| Compound | Symmetry | Method | me* [m0] |
|---|---|---|---|
| Ag2ZrF8 | P-3m1 | r2SCAN | 1.10 |
| CdGaSSb | R3m, no. 160 | r2SCAN+rVV10 | 0.13 |